First-principles data

crystal & case & method & remark & TS Hirshfeld charge (reacting Si atom) [e] & TS Hirshfeld charge (reacting F atom) [e] & TS Hirshfeld charge (reacting H atom) [e] \\
\hline
amorphous Si2N2O with 1.7 NH2, 3.4 OH and 3.4 NH per nm² & etch step (*N)(*O)2Si(NH2) + HF(g) → (*O)2SiF(NH2) + *NH (HF breaking the Si-N back bond), at the Si that starts bonded to O at 1.63, O at 1.64, N at 1.71 and N at 1.72 Å, whose 1.72 Å bond breaks, 1.18 nm² cell & r2SCAN+rVV10 & one patch of a glass that a learned potential made; one site of one small amorphous model; the surface is metastable, as it has a lower form & 0.51 & -0.21 & 0.09 \\